* (110)-oriented Sc4Ru3Al surface (Im-3m): r²SCAN E_surf 1.81 J/m²